We ran MACE-MPA-0 (machine-learned potential) on Pt4Ni6LiAu in I4/mmm, tetragonal and found that its bulk elastic modulus is 166 GPa.

We ran GGA-PBEsol on Sr2AuN in R-3m and found that its calculated minimum direct band gap is 0.513 eV.

We ran r2SCAN+SOC on Rb2PdF5 in P4/mmm, tetragonal (biaxially strained by -1.2% in the (100) plane) and found that its DOS within ~0.2 eV of EF is 0.064 states/eV per atom, its strain energy Es is 1.532 meV atom⁻¹ and its mean in-plane stress σ∥ (positive = tensile) is -1.093 GPa.

When Zr5Co in P4/mmm, tetragonal (+1.5% [100]/[001] shear strain) is calculated with r2SCAN+rVV10, the DOS within ~0.2 eV of EF is 1.050 states/eV per atom, the strain energy Es is 0.705 meV atom⁻¹ and the τ_shear is 0.725 GPa.

When SrPb2O2I2 in C2/m, monoclinic (biaxially strained by +3% in the (001) plane) is calculated with r2SCAN+rVV10, the strain energy Es is 9.829 meV atom⁻¹ and the mean in-plane stress σ∥ (positive = tensile) is 1.817 GPa.

We ran MACE-MPA-0 (machine-learned potential) on PtPb2 in Fm-3m, cubic (remark: without LO-TO splitting) and found that its maximum zone-center phonon frequency (no LO-TO splitting) is 88 cm-1.

We ran PBEsol+SOC on ZrPtCoAl in F-43m, cubic (remark: not the ground state) and found that its DOS within ~0.2 eV of EF is 0.770 states/eV per atom, its highest spin magnetic moment among all atomic sites is 1.244 Bohr magnetons and its magnitude of the largest atomic orbital magnetic moment is 0.046 Bohr magnetons.

When Be2ZnCdS4 in Pc, monoclinic is calculated with r²SCAN, the wavenumber of the lowest-lying optical phonon at the Brillouin zone centre (negative if imaginary) is 67.24 cm-1.

When CsTlBr2 in R-3m is calculated with HSE06, the calculated minimum direct band gap is 4.327 eV.

We ran GGA-PBEsol on In3Al2AsN2P2 in Cm, monoclinic and found that its V/N is 19 Å3/atom.

We ran HSE06 on La2TaNbSe8 in C2, monoclinic and found that its heat of formation is -1.3 eV per atom.

When CaMg2Ga2 in I4/mmm, tetragonal is calculated with HSE06, the DOS within ~0.2 eV of EF is 0.388 states/eV per atom, the c11 is 43.80 GPa, the c12 is 56.67 GPa, the c13 is 25.88 GPa, the c33 is 101.8 GPa and the c44 is 38.79 GPa.

When Ce2Rh in R-3m is calculated with GGA-PBEsol, the theoretical density is 9.387 g cm⁻³, the mean NN distance is 2.793 Å, the unit-cell parameter a is 4.054 Å, the lattice parameter c is 14.29 Å and the average of the 3 shortest interatomic distances from the Ce site is 2.793 Å.

When LaAu4Ag2 in I4/mmm, tetragonal is calculated with WC, the V/N is 20 Å3/atom.

We ran HSE06 on delta-WN in P-6m2, hexagonal (+0.75% [0001]/[1-100] shear strain) and found that its DOS within ~0.2 eV of EF is 0.425 states/eV per atom, its mean carrier speed at the Fermi energy is 8.472 10⁵ m/s, its strain energy Es is 0.196 meV atom⁻¹ and its τ_shear is 0.948 GPa.

We ran r²SCAN on AgHg2InS4 in I-42m, tetragonal and found that its V/N is 25 Å3/atom.

When In5AsSb4 in Cm is calculated with r²SCAN, the V/N is 34 Å3/atom.

We ran r²SCAN on Na2CrOCl5 in Cm, monoclinic and found that its heat of formation is -1.6 eV per atom.

We ran vdW-DF-cx on Hf2SnS4Se2 in P-3m1, trigonal (+3.6% [0001]/[1-100] shear strain) and found that its calculated minimum direct band gap is 0.807 eV.

When MgHg2Cd3S3Te3 in P31m, trigonal is calculated with SevenNet-l3i5 (machine-learned potential), the bulk elastic modulus is 40 GPa.

When CdZn3S4 in Amm2, orthorhombic is calculated with r²SCAN, the heat of formation is -0.9 eV per atom.

When CuAlSeTe in Cc, monoclinic is calculated with DD-r2SCANH, the calculated Eg is 2.3 eV.

When Ba2SrCa3Mg6 in C2/m, monoclinic is calculated with optB88-vdW, the DOS within ~0.4 eV of EF is 0.881 states/eV per atom.

When Co2NiAl in P4/mmm, tetragonal (at 3 GPa) is calculated with EAM (force field) (remark: doubtful: it relaxed to a cell whose proportions differ from the given one's by over 8%), the V/N is 12 Å3/atom.

When ReWS3Se in P3m1, trigonal is calculated with HSE06+D3(BJ), the c33 is 83.96 GPa, the c44 is 28.88 GPa and the polycrystalline Poisson's ratio ν (Hill average) is 0.217.

When PbZn3Se2Te2 in Cm, monoclinic is calculated with GGA-PBEsol, the wavenumber of the lowest-lying optical phonon at the Brillouin zone centre (negative if imaginary) is -63.93 cm-1.

When Cd5S2Se2Te in R3m, rhombohedral is calculated with PET-MAD-S 1.6 (machine-learned potential) (remark: without LO-TO splitting), the maximum zone-center phonon frequency (no LO-TO splitting) is 237 cm-1.

When GeSbSe3 in R-3, rhombohedral (+1% axial strain along [1-100] at fixed cross-section) is calculated with r2SCAN+D3(BJ), the calculated minimum direct band gap is 0.346 eV.

When SnGeBi2Te5 in R3m, rhombohedral is calculated with rVV10 (remark: doubtful: the gap is so narrow that the bands may be inverted), the hole effective mass (harmonic mean over directions) is 0.390 m₀.

When Ba2CdF6 in P-3m1 (on the lattice of Ba2MgF6) is calculated with DD-RSH-CAM, the calculated minimum direct band gap is 11.04 eV.

When ScPdAuZn in F-43m is calculated with LAK, the heat of formation is -0.6 eV per atom.

We ran PET-OMat-S (machine-learned potential) on Mo6AlGe in Pm-3, cubic and found that its heat of formation is -0.2 eV per atom.